Computed values

Mo₂WNbSi₈ (I4/mmm, #139), neutral missing silicon atom (next to 1 Mo, 2 Nb, 5 Si and 2 W), 24-atom cell, chemical potentials of the pure elements
functional: SCAN
remark: doubtful: it includes the strain energy of another functional's geometry
defect formation enthalpy ΔH_f: 3.06 eV

Pb₂AsI (R3m, #160), neutral arsenic self-interstitial, 28-atom cell, chemical potentials of the pure elements
functional: DFT (PBEsol)
defect formation enthalpy ΔH_f: 1.16 eV

Al₄Co₃Rh (P4/mmm, #123), neutral hydrogen interstitial, 32-atom cell, chemical potentials of the pure elements
functional: DFT (r2SCAN)
remark: doubtful: the run may have ended in a false, metastable or unconverged electronic or spin state
defect formation enthalpy ΔH_f: 0.39 eV

Ga2Al5P4As3 (R3m), neutral Al-on-As antisite (site 1 of 3), 42-atom cell, from the pure elements
functional: PBEsol+D3(BJ)
remark: doubtful: it includes the strain energy of another functional's geometry
defect formation enthalpy ΔH_f: 3.42 eV

Y₈Ge₅Sn (I4̄, #82), neutral tin-on-germanium antisite defect (site 1 of 2), 28-atom cell, chemical potentials of the pure elements
functional: DFT (r2SCAN)
defect formation enthalpy ΔH_f: 0.46 eV

Sn₂Si₄C₃Ge₃ (P1, #1), neutral missing carbon atom (next to 3 Si and 1 Sn), 24-atom cell, chemical potentials of the pure elements
functional: DFT (PBEsol)
defect formation enthalpy ΔH_f: -0.26 eV

Ga₃NPAs (P3m1, #156), neutral arsenic self-interstitial, 36-atom cell, chemical potentials of the pure elements
functional: optPBE-vdW
remark: doubtful: it includes the strain energy of another functional's geometry
defect formation enthalpy ΔH_f: 1.04 eV

RbSbS₂ (P1̄, #2), neutral antimony self-interstitial, 32-atom cell, chemical potentials of the pure elements
functional: r²SCAN+rVV10
remark: doubtful: it includes the strain energy of another functional's geometry
defect formation enthalpy ΔH_f: 2.04 eV

HgBiAs (P3m1), neutral Hg vacancy, 27-atom cell, from the pure elements
functional: rVV10
remark: doubtful: it includes the strain energy of another functional's geometry
defect formation enthalpy ΔH_f: 0.34 eV

TaHfSe₄ (P3̄m1, #164), neutral missing tantalum atom, 36-atom cell, chemical potentials of the pure elements
functional: PET-OMAD-S (machine-learned potential)
remark: doubtful: it includes the strain energy of another functional's geometry
defect formation enthalpy ΔH_f: 3.28 eV

Sn₂S₃Te (P3m1, #156), neutral missing tellurium atom, 24-atom cell, chemical potentials of the pure elements
functional: rev-vdW-DF2
defect formation enthalpy ΔH_f: 0.20 eV

Ag2ZnCl4 (I-4), neutral Cl vacancy, 35-atom cell, from the pure elements
functional: DFT (r2SCAN)
defect formation enthalpy ΔH_f: 3.09 eV

barium thiosilicate (P2₁/m, #11), neutral missing barium atom (8-fold site), 28-atom cell, chemical potentials of the pure elements
functional: DFT (PBEsol)
remark: doubtful
defect formation enthalpy ΔH_f: 7.26 eV

La7YCo3 (P3), neutral Y-on-La antisite (site 3 of 3), 33-atom cell, from the pure elements
functional: mBEEF
remark: doubtful: it includes the strain energy of another functional's geometry
defect formation enthalpy ΔH_f: -0.03 eV

Pt₃RhCa₂Si₄ (P4̄m2, #115), neutral missing silicon atom (site 1 of 3), 40-atom cell, chemical potentials of the pure elements
functional: DFT (LDA)
remark: doubtful: it includes the strain energy of another functional's geometry
defect formation enthalpy ΔH_f: 1.67 eV

Pb₄S₂SeTe (P1̄, #2), neutral lithium interstitial, 32-atom cell, chemical potentials of the pure elements
functional: DFT (PBEsol)
defect formation enthalpy ΔH_f: -0.46 eV